First-principles data

We ran r²SCAN on Cu_{Pd} in Ir2PdZn4 [I4/mmm] (1 out of 4) and found that its lattice constant a is 5.951 Å, its c is 5.894 Å, its mean distance between the dopant and its 8 nearest neighbours is 2.551 Å and its relative variation of the volume per atom is -0.625 %.
When Sc_{Hf} in HfMoGe [P31m] (1 out of 9) is calculated with r²SCAN, the lattice constant a is 7.136 Å, the c is 3.494 Å, the mean distance between the dopant and its 11 nearest neighbours is 2.931 Å and the relative variation of the volume per atom is 0.174 %.
When Pt_{Cu} in Mg2CuGaS4 [I-42m] (1 out of 5) is calculated with r²SCAN, the lattice constant a is 5.552 Å, the c is 10.75 Å, the mean distance between the dopant and its 4 nearest neighbours is 2.423 Å and the relative variation of the volume per atom is 0.568 %.
When In5Al2PAs6 [I-4m2] is calculated with r²SCAN, the lattice constant a is 4.207 Å and the c is 41.69 Å.
We ran r²SCAN on Tl_{Sn} (site 1 of 5) in Sn5Ge2Si5 [P1] (1 out of 10) and found that its lattice constant a is 4.188 Å, its b-axis lattice constant is 7.294 Å, its c is 11.16 Å, its mean distance between the dopant and its 4 nearest neighbours is 2.664 Å and its relative variation of the volume per atom is -0.009 %.
When Be substituting for Si in Zn2SiO4 [I-42d] (1 in 6) is calculated with HSE, the lattice constant a is 6.991 Å, the c is 6.518 Å, the mean distance between the dopant and its 4 nearest neighbours is 1.611 Å and the relative variation of the volume per atom is -0.402 %.
When Fe substituting for Pt in Rh2PtNi [P4/mmm] (1 in 8) is calculated with GGA-PBEsol, the lattice constant a is 3.742 Å, the c is 3.753 Å, the mean distance between the dopant and its 12 nearest neighbours is 2.608 Å and the relative variation of the volume per atom is -0.841 %.
We ran r²SCAN on Bi_{Hg} in Mg2CdHgSe4 [I-42m] (1 out of 4) and found that its lattice constant a is 6.143 Å, its c is 12.03 Å, its mean distance between the dopant and its 4 nearest neighbours is 2.852 Å and its relative variation of the volume per atom is 2.547 %.
We ran r²SCAN on HfCrRuAl [F-43m] and found that its lattice constant a is 6.278 Å.
We ran r²SCAN on Br substituting for S in Ti2InS [R-3m] (14.3% Br) and found that its lattice constant a is 3.432 Å, its c is 21.30 Å, its mean distance between the dopant and its 6 nearest neighbours is 2.551 Å and its relative variation of the volume per atom is 1.847 %.
We ran r²SCAN on Ga2AlB2As5 [R3m] and found that its lattice constant a is 3.764 Å and its c is 46.65 Å.
We ran GGA-PBEsol on HfFe5 [F-43m] and found that its lattice constant a is 6.695 Å.
When Ti3WSi4 [Pmmm] is calculated with r²SCAN, the lattice constant a is 3.516 Å, the b-axis lattice constant is 4.384 Å, the c is 7.491 Å, the mass per unit volume is 6.326 g/cm³, the average nearest-neighbor distance ⟨dNN⟩ is 2.565 Å and the average distance from W to its 12 nearest neighbors is 2.754 Å.
When Si_{P} in KInP2S7 [C2] (1 out of 6) is calculated with r²SCAN, the lattice constant a is 8.862 Å, the b-axis lattice constant is 9.970 Å, the c is 6.617 Å, the mean distance between the dopant and its 4 nearest neighbours is 2.129 Å and the relative variation of the volume per atom is 0.473 %.
We ran r²SCAN on NiAs-type ScTe and found that its lattice constant a is 4.163 Å, its c is 6.855 Å, its mass per unit volume is 5.570 g/cm³, its average nearest-neighbor distance ⟨dNN⟩ is 2.952 Å and its shortest nearest-neighbor distance is 2.952 Å. Experimentally, it has a = 4.12, c = 6.748 Å (NiAs type, 298 K) and a density of 5.65 g/cm³ (hexagonal, 298 K).
We ran r²SCAN on Sb_{S} (next to 3 In and 1 Mg) in MgMnIn4S8 [R3m] (1 out of 16) (remark: not the ground state) and found that its lattice constant a is 7.674 Å, its c is 18.89 Å, its mean distance between the dopant and its 4 nearest neighbours is 2.823 Å and its relative variation of the volume per atom is 2.557 %.
We ran GGA-PBEsol on Al substituting for Ge in Fe5Ge3 [P63/mcm] (1 in 12) and found that its lattice constant a is 6.861 Å, its c is 4.738 Å, its mean distance between the dopant and its 11 nearest neighbours is 2.511 Å and its relative variation of the volume per atom is 0.195 %.
When Sr2Pt2Al3 [C2/m] is calculated with r²SCAN, the lattice constant a is 11.47 Å, the b-axis lattice constant is 4.185 Å, the c is 7.550 Å, the mass per unit volume is 6.897 g/cm³, the average nearest-neighbor distance ⟨dNN⟩ is 2.724 Å and the lattice parameter β (conventional cell) is 120.9 °.
When a sheet of ScSb5Se6Te3 is calculated with r²SCAN, the lattice constant a is 4.086 Å, the b-axis lattice constant is 21.36 Å and the thickness d from the bottommost to the topmost atom is 7.016 Å.
When Ge substituting for In (site 2 of 4) in In2AsSb [P1] (1 in 16) is calculated with r²SCAN, the lattice constant a is 4.460 Å, the b-axis lattice constant is 7.746 Å, the c is 7.773 Å and the mean distance between the dopant and its 4 nearest neighbours is 2.658 Å.
We ran r²SCAN on Pd7GaAs2 [I4/mmm] and found that its lattice constant a is 3.967 Å, its c is 20.17 Å, its mass per unit volume is 10.09 g/cm³, its average nearest-neighbor distance ⟨dNN⟩ is 2.557 Å and its shortest nearest-neighbor distance is 2.488 Å.
We ran r²SCAN on Hf_{Ta} (6-fold site) in ZrTa2 [P63/mmc] (1 out of 24) and found that its lattice constant a is 5.570 Å, its c is 8.994 Å, its mean distance between the dopant and its 6 nearest neighbours is 2.824 Å and its relative variation of the volume per atom is 0.421 %.
We ran r²SCAN on W_{Hf} in AlB2-type HfB2 (1 out of 8) and found that its lattice constant a is 3.121 Å, its c is 3.451 Å, its mean distance between the dopant and its 12 nearest neighbours is 2.479 Å and its relative variation of the volume per atom is -1.808 %.
We ran HSE on S_{Br} in Tl2ZrCl4Br2 [C2/m] (1 out of 8) and found that its lattice constant a is 13.48 Å, its b-axis lattice constant is 7.202 Å, its c is 7.741 Å, its mean dopant–nearest-neighbour distance is 2.551 Å and its relative variation of the volume per atom is 0.386 %.